Q: What does HSE06 give for rhombohedral InAl₃P₂As₂ (112̄0) (space group R3m, #160) (4.0 Å film)?
A: The calculated smallest direct gap is 2.872 eV.

Task: estimate the HSE06 result for a freestanding sheet of monoclinic SrGe₂I₆ (space group C2/m, #12) (1 layer).
Answer: calculated smallest direct gap 3.249 eV